Task: estimate the ωB97M-V//r²SCAN+rVV10 result for SF$_6$ adsorbed on an amorphous Si$_3$N$_4$ surface carrying 4.3 NH$_2$ and 4.3 NH groups per nm² (adsorbed without dissociation, 0.86/nm²) (remark: not checked against measurements; one small patch, and a learned potential made the glass; the surface is metastable, as it has a lower form).
Answer: adsorption energy (negative if bound) -0.31 eV

Q: What does r²SCAN+rVV10 give for adsorbed atomic Cl on (2×1) Ge(100) in which every dimer has one OH at one end and one H at the other, the OH ends all on the same side of the row (surface concentration 0.78E14 cm-2) (remark: not checked against measurements; a self-trapped state could be lower; the gap nearly closes, so it's sensitive to the cell and method)?
A: The adsorption energy (negative if bound) is -2.07 eV and the adsorption energy (against half a free Cl2 molecule) is -0.76 eV.

Q: What does RPBE-D3//r²SCAN+rVV10 give for Ru(EtCp)2 adsorbed on bare bixbyite In2O3(111) (adsorbed without dissociation, 0.56/nm²) (remark: not checked against measurements)?
A: The adsorption energy (negative if bound) is -1.07 eV.

Task: estimate the optB88-vdW//rev-vdW-DF2 result for H2 adsorbed on Mo(110) precovered with 8.9 Cl per nm² (1.12 nm² cell) (remark: the same calculation in rev-vdW-DF2 missed its lab check on clean surfaces).
Answer: adsorption energy (negative if bound) -0.06 eV